First-principles data

Crystal; Space group; Functional; Atomic volume [Å3/atom]
BeCu₂O₄; #141; r2SCAN; 9.5